Computed values

InGaZnO4 (amorphous, low density, 5.24 g/cm³), Ga atom (neighbours O at 1.96, 1.97, 2.00 and 2.01 Å; H at 1.58 Å; nearest metal Zn at 2.93 Å; 1.58 Å from the defect) at interstitial H (charge -1; as H on metal; nearest metals Ga at 1.6 Å, In at 2.7 Å, Ga at 2.7 Å, Ga at 2.9 Å and Zn at 2.9 Å) by r²SCAN (remark: not checked against measurements; a learned potential made the glass; usually not the lowest form at this charge; without the cell's charged background, about 0.2 eV higher per unit of positive charge; with the core hole its sign may differ) → initial-state Ga 1s core-level binding energy shift relative to the Ga average in the defect-free film 0.14 eV, defect-induced initial-state shift in the Ga 1s binding energy of the same atom -0.44 eV